{"compound": "interface between crystalline Nb3MoN4 and a-HfSiO4, with 7 O/nm² at the interface", "method": "r2SCAN", "remark": "a learned potential made the glass; this method failed its lab check", "effective work function [eV]": 6.084}
{"compound": "interface between IrRh and a-SiO2", "method": "r2SCAN", "remark": "a learned potential made the glass", "effective work function [eV]": 4.704, "work function of the parted electrode [eV]": 4.844, "unrelaxed work of separation [J/m²]": 0.594}
{"compound": "interface between IrTa and a-HfO2", "method": "r2SCAN", "remark": "a learned potential made the glass; this method failed a lab check: effective work function on HfO₂", "effective work function [eV]": 3.976}
{"compound": "interface between crystalline Zr3WC4 and a-ZrO2, with 2 O/nm² at the interface", "method": "r2SCAN", "remark": "a learned potential made the glass; this method failed its lab check", "effective work function [eV]": 3.509}
{"compound": "interface between CoW and a-ZrO2", "method": "r2SCAN", "remark": "a learned potential made the glass; this method failed a lab check: effective work function on HfO₂", "effective work function [eV]": 4.258}
{"compound": "interface between crystalline Ti3Hf and a-ZrO2, with 4.5 O/nm² at the interface", "method": "r2SCAN", "remark": "a learned potential made the glass; this method failed its lab check", "effective work function [eV]": 3.559}
{"compound": "interface between crystalline TaVN2 and a-HfO2, with 7 O/nm² at the interface", "method": "r2SCAN", "remark": "a learned potential made the glass; this method failed its lab check", "effective work function [eV]": 5.187}
{"compound": "interface between Ir3Ag and a-SiO2", "method": "r2SCAN", "remark": "a learned potential made the glass", "effective work function [eV]": 4.181, "work function of the parted electrode [eV]": 4.201, "unrelaxed work of separation [J/m²]": 0.577}
{"compound": "interface between Ir3Zn and a-ZrO2", "method": "r2SCAN", "remark": "a learned potential made the glass; this method failed a lab check: effective work function on HfO₂", "effective work function [eV]": 4.481}
{"compound": "interface between crystalline Ta3ScN4 and a-Al2O3, with 7 O/nm² at the interface", "method": "r2SCAN", "remark": "a learned potential made the glass; this method failed its lab check", "effective work function [eV]": 5.324}
{"compound": "Re3Ir on amorphous Al2O3", "method": "r2SCAN", "remark": "a learned potential made the glass; this method failed a lab check: effective work function on HfO₂", "effective work function [eV]": 4.421}
{"compound": "interface between Os and a-ZrO2", "method": "r2SCAN", "remark": "a learned potential made the glass; this method failed a lab check: effective work function on HfO₂", "effective work function [eV]": 4.460}
{"compound": "interface between NiPt and a-Al2O3", "method": "r2SCAN", "remark": "a learned potential made the glass; this method failed a lab check: effective work function on HfO₂", "effective work function [eV]": 5.120}
{"compound": "interface between Y3Cr and a-HfO2", "method": "r2SCAN", "remark": "a learned potential made the glass; this method failed a lab check: effective work function on HfO₂", "effective work function [eV]": 3.295}
{"compound": "interface between largely disordered AgAl and a-HfO2, with 7 O/nm² at the interface", "method": "r2SCAN", "remark": "a learned potential made the glass; this method failed its lab check", "effective work function [eV]": 3.802}
{"compound": "interface between largely disordered AlY and a-Al2O3, with 4.5 O/nm² at the interface", "method": "r2SCAN", "remark": "a learned potential made the glass; this method failed its lab check", "effective work function [eV]": 2.960}
{"compound": "interface between crystalline Zr3Mg and a-ZrO2", "method": "r2SCAN", "remark": "a learned potential made the glass; this method failed its lab check", "effective work function [eV]": 3.538}
{"compound": "crystalline Mo3Au on amorphous ZrO2 with 4.5 O/nm² between them", "method": "r2SCAN", "remark": "a learned potential made the glass; this method failed its lab check", "effective work function [eV]": 4.622}
{"compound": "interface between crystalline TaTiN2 and a-HfO2, with 2 O/nm² at the interface", "method": "r2SCAN", "remark": "a learned potential made the glass; this method failed its lab check", "effective work function [eV]": 4.062}
{"compound": "interface between Ti3Pd and a-ZrO2", "method": "r2SCAN", "remark": "a learned potential made the glass; this method failed a lab check: effective work function on HfO₂", "effective work function [eV]": 3.782}
{"compound": "interface between Cr3Sn and a-HfO2", "method": "r2SCAN", "remark": "a learned potential made the glass; this method failed a lab check: effective work function on HfO₂", "effective work function [eV]": 4.347}
{"compound": "interface between crystalline Y and a-HfO2", "method": "r2SCAN", "remark": "a learned potential made the glass; this method failed its lab check", "effective work function [eV]": 3.360}
{"compound": "crystalline HfMo on amorphous HfO2 with 7 O/nm² between them", "method": "r2SCAN", "remark": "a learned potential made the glass; this method failed its lab check", "effective work function [eV]": 3.650}
{"compound": "interface between ReTa and a-Al2O3", "method": "r2SCAN", "remark": "a learned potential made the glass; this method failed a lab check: effective work function on HfO₂", "effective work function [eV]": 3.746}
{"compound": "NbY on amorphous ZrO2", "method": "r2SCAN", "remark": "a learned potential made the glass; this method failed a lab check: effective work function on HfO₂", "effective work function [eV]": 3.608}
{"compound": "crystalline Os3Zn on amorphous ZrO2 with 4.5 O/nm² between them", "method": "r2SCAN", "remark": "a learned potential made the glass; this method failed its lab check", "effective work function [eV]": 5.056}
{"compound": "interface between Ba3Be and a-Al2O3", "method": "r2SCAN", "remark": "a learned potential made the glass; this method failed a lab check: effective work function on HfO₂", "effective work function [eV]": 3.279}
{"compound": "interface between crystalline Nb3ScN4 and a-HfSiO4, with 2 O/nm² at the interface", "method": "r2SCAN", "remark": "a learned potential made the glass; this method failed its lab check", "effective work function [eV]": 4.753}
{"compound": "interface between Co3Ag and a-SiO2", "method": "r2SCAN", "remark": "a learned potential made the glass", "effective work function [eV]": 3.910, "work function of the parted electrode [eV]": 4.012, "unrelaxed work of separation [J/m²]": 0.351}
{"compound": "interface between largely disordered Hf3Cr and a-Al2O3, with 4.5 O/nm² at the interface", "method": "r2SCAN", "remark": "a learned potential made the glass; this method failed its lab check", "effective work function [eV]": 3.625}
{"compound": "interface between largely disordered Zr3Ir and a-Al2O3, with 2 O/nm² at the interface", "method": "r2SCAN", "remark": "a learned potential made the glass; this method failed its lab check", "effective work function [eV]": 3.554}
{"compound": "interface between largely disordered Sr and a-Al2O3, with 4.5 O/nm² at the interface", "method": "r2SCAN", "remark": "a learned potential made the glass; this method failed its lab check", "effective work function [eV]": 3.148}